| Formula | Symmetry | Theory | Result | experimental value |
|---|---|---|---|---|
| CsPuSnCl6 | C2 | r2SCAN+rVV10 | cell volume per atom 36.5 Å³ per atom | - |
| C24H30F8N2O6 | P-1 | r2SCAN+rVV10 shifted to the HSE06 gap | refractive index n at 44° from [100] (λ = 589 nm) 1.50; 589 nm refractive index along an indicatrix axis inclined at 33° to b 1.67; principal refractive index at 589 nm (axis inclined 29° to c) 1.74 | - |
| Rh2AsO6 | Pnnm | DFT (r2SCAN) | logarithmic volume derivative of the magnetic moment 0.08; inverse volume compressibility 163 GPa | - |
| Li3CuCl6 | Cmc21 | DFT (r2SCAN) | distance between the nearest copper and chlorine atoms 2.15 Å; distance between the nearest lithium and chlorine atoms 2.42 Å | - |
| K2Cu3Zn(PO4)3F | P21/m | DFT (r2SCAN) | splitting between the top valence band and the next same-spin band 0.00 eV | - |
| rhombohedral Pb3(PO4)2 | - | r2SCAN+rVV10 shifted to the HSE06 gap | long-wavelength refractive index 2.06; electronic dielectric constant 4.24; 589 nm refractive index 2.11; Δn (long-wavelength limit) 0.022; Δn at 589 nm 0.027; Abbe coefficient 32 | Pb3(PO4)2 (C2/c): refractive index = 1.97 |
| CaPd2Cu3 | P6/mmm | DFT (r2SCAN) | mean Ca Bader volume 13.2 Å³; mean Pd Bader volume 18.6 Å³; mean Cu Bader volume 15.0 Å³ | - |
| Y2PdPt3Ga4 | P-4m2 | DFT (r2SCAN) | elastic stiffness constant C11 142 GPa; elastic stiffness constant C12 130 GPa; elastic stiffness constant C13 126 GPa; elastic stiffness constant C33 179 GPa; elastic stiffness constant C44 45.4 GPa; elastic stiffness constant C66 35.2 GPa | - |